At the DFT-r2SCAN level, Ag5Sn in R32 shows a computed band gap of 0.00 eV.